Calculated properties

Crystal	Theory	Minimum Mo-Mo bond length between adsorbate and surface [Å]	Nearest surface Mo distance from adsorbate C [Å]	Nearest surface Mo distance from adsorbate H [Å]	Largest Mo-C bond length inside the adsorbate [Å]	Largest C-H bond length inside the adsorbate [Å]	C-C bond length of the adsorbed species [Å]
Mo(C2H5)/Mo(110)	rev-vdW-DF2	2.37	2.42	2.11	2.60	1.14	1.52